Simulation summary

At the HSE06 level, Cl on S's site next to W on Mo's site in 2H-MoS2 (P63/mmc) (remark: shallow levels aren't counted) shows a highest stable charge of 1 e and a lowest stable charge of 0 e.
According to HSE06, a magnesium dopant on an indium site in wolframite-type InVO4 (remark: further charges may be stable) has a transition level above valence band (+1/-1) of 0.70 eV and a transition level below conduction band (+1/-1) of 2.33 eV.
At the PBE0 level, a complex of a carbon dopant on an oxygen site and a hafnium dopant on a gallium site in monoclinic Ga2O3 shows a transition level above valence band (+1/-1) of 3.61 eV.
According to r2SCAN, the FeCoAl2(101) surface (I4/mmm, #139) (terminated by Al over Co) has a work function of 4.61 eV.
At the r²SCAN+rVV10 level, the In2BiAs(101) surface (I-42d, #122) (terminated by In over As) shows a work function of 4.76 eV.
According to r²SCAN+rVV10, RaGa2I6 (R3, #146) has an exfoliation energy of 9.9 meV/Å², an exfoliation energy of 56 meV/atom, a layer ionisation energy of 6.56 eV and a layer electron affinity of 3.41 eV.
According to r2SCAN, the orthorhombic inverse perovskite Ca3GeO(100) surface (Pnma, #62) (terminated by Ca over CaGeO) (remark: The ionisation energy lies outside the usual range, so it may be wrong) has an empty surface states below conduction bottom of 0.30 eV and a tensile surface stress averaged over directions of 0.7 N/m.
At the HSE06 level, the AgAlTeS(110) surface (Cc, #9) (terminated by S over Al, from the bulk band edges) shows an electron affinity of 3.74 eV.
According to r²SCAN with HSE06 band edges, a magnesium vacancy defect in MgS (F-43m, #216) has an emission width at 300 K (electron capture at charge -1) of 0.47 eV.
At the r²SCAN+U level, a random alloy of Al0.5Fe0.5F3 (R-3c, #167) shows a volume of 11.7 Å³ per atom.
At the r2SCAN level, the MnPt5(110) surface (C2/m, #12) (terminated by a half layer of Pt over Mn and, on the other side, terminated by a half layer of Pt over Pt, Pt, Pt and Pt) shows a mean surface energy of 2.01 J/m² and a mean tensile surface stress averaged over directions of 2.2 N/m.
At the r²SCAN+U+rVV10 level, the (011) surface of MnSb2F12 (P-1) (ending in F over F and F, from the bulk band edges) shows an electron affinity of 5.92 eV.
According to r²SCAN with HSE06 band edges, a carbon-on-boron antisite in MgB2C2 (Cmce, #64) (site 8e, (x, y, z) = (0.25, 0.09, 0.25), μ limit with the lowest defect E_form) has a formation energy with Fermi level in mid gap of 0.30 eV.
According to r2SCAN, the Nb3B3C(110) surface (Cmcm, #63) (terminated by Nb over Nb and C) has a work function of 4.02 eV.
At the HSE06 level, the BaYAgSe3(001) surface (Cmcm, #63) (terminated by a half layer of BaAgSe over Se, from the bulk band edges) shows an ionization energy of 4.92 eV.
According to DD-RSH-CAM, Li on Cd's site in CdBeTe2 (I-42d) has a transition level above valence band (0/-1) of 0.06 eV and a transition level below conduction band (0/-1) of 2.95 eV.